Simulation summary

## clean W(110), bis(tert-butylimido)bis(dimethylamido)molybdenum adsorbed on a full inhibitor layer of butanethiol (bound by BuSH → C4H9S* + ½ H2; 6.1 per nm²), less one molecule per cell,, 1.48 nm² cell
transition-state theory on r²SCAN+rVV10 results
remark: not checked against measurements; the reference layer relaxed to a lower form; with estimated vibrations
log10 of the molecular desorption rate constant in s⁻¹ at 150 °C: 11.9

## clean TiN(100), reaction Mo(cht)(CO)3 → C10H7MoO3* + H* (by C-H scission, on the surface's metal atoms; Mo(cht)(CO)3 = tricarbonyl(cycloheptatriene)molybdenum) at a full inhibitor layer of pyridine (bound by pyridine → C5H4N* + ½ H2; 4.5 per nm²), less one molecule per cell,, 1.78 nm² cell, gas at 10 Pa
transition-state theory on optB88-vdW//r²SCAN+rVV10 results
remark: not checked against measurements; a product has no bond to the surface, and might desorb; assumes that the H is carried off; its electronic state is in doubt; with estimated vibrations
lg(r$_{net}$ / s⁻¹) per site, competing pathways excluded, T = 150 °C: -21.6
lg(r$_{net}$ / s⁻¹) per site, competing pathways excluded, T = 250 °C: -18.1
lg(r$_{net}$ / s⁻¹) per site, competing pathways excluded, T = 350 °C: -15.7

## bare Cu(111), reaction AlEt3 → AlEt2* + Et* (AlEt3 = triethylaluminium) at a full inhibitor layer of aniline (bound by aniline → C6H6N* + ½ H2; 5.4 per nm²), 1.48 nm² cell, gas at 10 Pa
transition-state theory on rev-vdW-DF2//r²SCAN+rVV10 results
remark: not checked against measurements; a structure isn't fully relaxed; a surface atom is drawn up, over an unknown barrier; an inhibitor lifts off the surface, over an unknown barrier; from a constrained structure, not a true saddle; includes a rearrangement of the surface; the final products' energy is unknown; the inhibitors move aside, over an unknown barrier; with estimated vibrations
lg(r$_{net}$ / s⁻¹) per site, competing pathways excluded, T = 150 °C: -44.4
lg(r$_{net}$ / s⁻¹) per site, competing pathways excluded, T = 250 °C: -36.3
lg(r$_{net}$ / s⁻¹) per site, competing pathways excluded, T = 350 °C: -30.7

## amorphous MoO3 with 4.1 OH per nm² (a model of molybdenum's native oxide), H2 adsorbed on a full inhibitor layer of butanethiol (bound by BuSH + OH* → C4H9S* + H2O; 4.1 per nm²), 1.46 nm² cell
transition-state theory on rev-vdW-DF2//r²SCAN+rVV10 results
remark: r2SCAN+rVV10 missed its lab check on layers' densities and losses; one patch of a glass that a learned potential made
log10 of the molecular desorption rate constant in s⁻¹ at 350 °C: 13.0
log10 of the molecular desorption rate constant in s⁻¹ at 450 °C: 12.9

## amorphous SiO$_{2}$ with 4.1 OH/nm², reaction O-[C3H9Si]* + Al(iBu)3 → O-Al(iBu)2* + [C3H9Si]iBu (Al(iBu)3 = triisobutylaluminium) at a full inhibitor layer of (dimethylamino)trimethylsilane (bound by SiMe3(NMe2) + H* → SiC3H9* + C2H7N; 2.8 per nm²), less one molecule per cell,, 1.45 nm² cell
r²SCAN+rVV10 results
remark: not checked against measurements; includes a rearrangement of the surface; one patch of a glass that a learned potential made; the slab has a lower form
reaction energy before product desorption, relative to the separated reactants: -0.94 eV
E(separated products) − E(separated reactants): -1.19 eV

## hydroxylated rutile-type SnO$_{2}$(110) with 4.7 μ1-OH and 4.7 μ2-OH per nm², reaction O-H* + Ru(EtCp)2 → O-Ru(EtCp)* + EtCpH (Ru(EtCp)2 = bis(ethylcyclopentadienyl)ruthenium), 1.29 nm² cell
optB88-vdW//r²SCAN+rVV10 results
remark: not checked against measurements; sensitive to the slab's thickness
E(separated products) − E(separated reactants): 0.89 eV

## NiSi(010) without adsorbates, in the Pnma convention that takes b as the shortest axis, reaction Ru(EtCp)2 → Ru(EtCp)* + EtCp* (Ru(EtCp)2 = bis(ethylcyclopentadienyl)ruthenium) at a full inhibitor layer of (dimethylamino)trimethylsilane (bound by SiMe3(NMe2) → SiC5H14N* + ½ H2; 0.9 per nm²), 1.13 nm² cell, gas at 10 Pa
transition-state theory on r²SCAN+rVV10 results
remark: not checked against measurements; from a constrained structure, not a true saddle; the slab has a lower form; with estimated vibrations
activation energy of the reaction from the adsorbed state, from the local Arrhenius slope at 250 °C: 1.77 eV
log10 of the forward prefactor in s⁻¹ at 250 °C, with the adsorbed state as the initial state: 13.0
log10 of the rate constant from the adsorbed state in s⁻¹ at 250 °C: -4.0
log10 of the reverse rate constant in s⁻¹ at 250 °C: -8.4
log10 of the reaction probability per impingement at T = 250 °C: -12.2

## amorphous HfO$_{2}$ with 6.7 OH/nm², reaction C7H18NO3Si* + H* → C7H19NO3Si at a full inhibitor layer of (3-aminopropyl)triethoxysilane (bound by APTES + H* → SiC7H18NO2* + C2H6O; 1.7 per nm²), 1.19 nm² cell
HSE06-D3(BJ)//r²SCAN+rVV10 results
remark: r2SCAN+rVV10 missed its lab check on layers' densities and losses; one patch of a glass that a learned potential made; the reference surface relaxed to a lower form
energy barrier: 1.32 eV
ΔE$_{rxn}$ (adsorbed products): 1.18 eV
E$_{rxn}$, separated final state: 4.15 eV
desorption energy E$_{des}$ of the gas-phase product: 2.97 eV

## amorphous Al$_{2}$O$_{3}$ with 7.2 OH/nm², reaction MoF6 → MoF5* + F* at a full inhibitor layer of (dimethylamino)trimethylsilane (bound by SiMe3(NMe2) + H* → SiC3H9* + C2H7N; 2.7 per nm²), 1.11 nm² cell, gas at 10 Pa
transition-state theory on r²SCAN+rVV10 results
remark: not checked against measurements; one patch of a glass that a learned potential made; the slab has a lower form; with estimated vibrations
lg(r$_{net}$ / s⁻¹) per site, competing pathways excluded, T = 250 °C: -17.5
lg(r$_{net}$ / s⁻¹) per site, competing pathways excluded, T = 400 °C: -13.9

## Si$_{0.5}$Ge$_{0.5}$(100)(2×1) at 1 ML H coverage (one H on each dimer atom), reaction Ge-H* + MoO2Cl2 → Ge-MoO2Cl* + HCl, 1.22 nm² cell, gas at 10 Pa
transition-state theory on HSE06-D3(BJ)//r²SCAN+rVV10 results
remark: r2SCAN+rVV10 missed its lab check on sticking probabilities; one random arrangement of the alloy; with estimated vibrations
log10 of the rate constant from the adsorbed state in s⁻¹ at 250 °C: 2.8

## native cobalt oxide, modelled as wurtzite CoO(0001) with 5.7 bridging OH/nm², reaction O-H* + MoO2Cl2 → O-MoO2Cl* + HCl at a full inhibitor layer of acetylacetone (enol) (bound by Hacac + OH* → C5H7O2* + H2O; 2.8 per nm²), less one molecule per cell,, 1.40 nm² cell
optB88-vdW//r²SCAN+rVV10 results
remark: not checked against measurements; from a constrained structure, not a true saddle; other bonds change too; the true top may be higher; this method nearly closes the oxide's gap
ΔE$_{TS}$ (vs. separated reactants): -2.07 eV
change in transition-state energy due to the inhibitor (inhibited − uninhibited, most favorable site on each): -0.64 eV

## Ru(0001), with a quarter layer of O in hcp hollows (2×2), bis(ethylcyclopentadienyl)ruthenium adsorbed on a full inhibitor layer of aniline (bound by aniline → C6H6N* + ½ H2; 4.0 per nm²), less one molecule per cell,, 1.76 nm² cell, gas at 10 Pa
transition-state theory on optB88-vdW//r²SCAN+rVV10 results
remark: not checked against measurements; with estimated vibrations
log10 of the fractional coverage of physisorbed or chemisorbed intact molecules in equilibrium with the gas at 250 °C, not counting reactions: -4.8

## amorphous Ta$_{2}$O$_{5}$ with 4.7 OH/nm², reaction O-H* + MoCp2H2 → O-MoH2(C5H5)* + CpH (MoCp2H2 = bis(cyclopentadienyl)dihydridomolybdenum), 1.27 nm² cell, gas at 10 Pa
transition-state theory on rev-vdW-DF2//r²SCAN+rVV10 results
remark: this method missed its lab check on sticking probabilities; one patch of a glass that a learned potential made; the slab has a lower form; with estimated vibrations
log10 of the rate constant from the adsorbed state in s⁻¹ at 250 °C: -4.4

## bare cubic TaN(100), distorted, reaction Hacac → C5H8O2* (in which its C bonds to the surface's N; Hacac = acetylacetone (enol)), 1.54 nm² cell, gas at 10 Pa
transition-state theory on r²SCAN+rVV10 results
remark: this method missed its lab check on sticking probabilities; a structure isn't fully relaxed; the ideal slab's distortion is peculiar to this cell; the product can fall back, so it assumes a further step that takes 1 s; with estimated vibrations
lg(r$_{net}$ / s⁻¹) per site, competing pathways excluded, T = 150 °C: -13.0
lg(r$_{net}$ / s⁻¹) per site, competing pathways excluded, T = 250 °C: -10.6
lg(r$_{net}$ / s⁻¹) per site, competing pathways excluded, T = 350 °C: -8.9
lg(r$_{net}$ / s⁻¹) per site, competing pathways excluded, T = 450 °C: -7.7

## (0001)-oriented wurtzite ZnO with a hydroxyl-terminated surface carrying 5.6 bridged OH groups/nm², tricarbonyl(trimethylenemethane)ruthenium adsorbed, 1.08 nm² cell
ωB97M-V//r²SCAN+rVV10 results
remark: not checked against measurements; a lower, reacted state exists; includes a rearrangement of the surface; the polar slab has an unscreened field
energy of molecular adsorption, with negative values meaning bound: -0.68 eV

## clean C54-TiSi$_{2}$(001) surface, tris(acetylacetonato)ruthenium adsorbed, 1.57 nm² cell
transition-state theory on optB88-vdW//r²SCAN+rVV10 results
remark: not checked against measurements; crowded by its periodic images; the adsorbed molecule has a nearly broken bond; the slab has a lower form
Arrhenius desorption activation energy of the intact molecule at 250 °C: 6.57 eV
log10 of the molecular desorption rate constant in s⁻¹ at 150 °C: -55.2
log10 of the molecular desorption rate constant in s⁻¹ at 250 °C: -40.2
log10 of the molecular desorption rate constant in s⁻¹ at 350 °C: -30.0
log10 of the molecular desorption rate constant in s⁻¹ at 450 °C: -22.7

## amorphous Si$_{3}$N$_{4}$ with 4.3 NH$_{2}$ and 4.3 NH per 100 Å² of surface, reaction N-H* + Hf(NMe2)4 → N-Hf(NMe2)3* + HNMe2 (Hf(NMe2)4 = tetrakis(dimethylamido)hafnium) at a full inhibitor layer of octylphosphonic acid (bound by OctPO3H2 + NH2* → PC8H18O3* + NH3; 4.3 per nm²), less one molecule per cell,, 1.16 nm² cell, gas at 10 Pa
transition-state theory on ωB97M-V//r²SCAN+rVV10 results
remark: not checked against measurements; from a constrained structure, not a true saddle; its edge-sharing tetrahedra may be unusually reactive; one patch of a glass that a learned potential made; the final products' energy is unknown; the reference layer relaxed to a lower form; the slab has a lower form; with estimated vibrations
lg(r$_{net}$ / s⁻¹) per site, competing pathways excluded, T = 150 °C: -55.5
lg(r$_{net}$ / s⁻¹) per site, competing pathways excluded, T = 250 °C: -46.2
lg(r$_{net}$ / s⁻¹) per site, competing pathways excluded, T = 350 °C: -39.8